Computed values

Formula & Case & Method & Remark & Incorporation energy (negative if favourable) [eV] \\
\hline
biaxially strained (−3.0%) clean Si(001)-(2×1) & reaction In (adatom) + Si (top layer) → In (top layer) + Si (adatom) (incorporation of an adatom), A = 2.22 nm² per surface cell & rev-vdW-DF2//r2SCAN+rVV10 & not checked against measurements; includes a rearrangement of the surface & 0.96 \\
clean Si(001)-2×1, with its top layer of Sb & reaction P (adatom) + Sb (top layer) → P (top layer) + Sb (adatom) (incorporation of an adatom), 2.36 nm² cell & HSE06-D3(BJ)//r2SCAN+rVV10 & not checked against measurements; includes a rearrangement of the surface & -0.85 \\
biaxially strained (−3.0%) clean Si(001)-(2×1) & reaction P (adatom) + Si (top layer) → P (top layer) + Si (adatom) (incorporation of an adatom), A = 2.22 nm² per surface cell & HSE06-D3(BJ)//r2SCAN+rVV10 & not checked against measurements & -0.47 \\
clean Si(001)-2×1, strained by −1.5% in its plane & reaction N (adatom) + Si (top layer) → N (top layer) + Si (adatom) (incorporation of an adatom), 2.29 nm² cell & rev-vdW-DF2//r2SCAN+rVV10 & not checked against measurements & -0.61 \\